Q: What does BEEF-vdW on rev-vdW-DF2 geometries give for an ordered monolayer of the carboxylic acid C11H5F17O2 (R-COOH → RCOO* + ½ H2, R = 1H,1H,2H,2H-perfluorodecyl) on bare Cu(111) (3.04 molecules per nm², 1 per cell) (remark: not checked against measurements)?
A: The reaction energy per molecule relative to the uncoated surface and gas-phase molecules (negative = favorable) is -1.25 eV and the work function of the surface without the monolayer is 4.98 eV.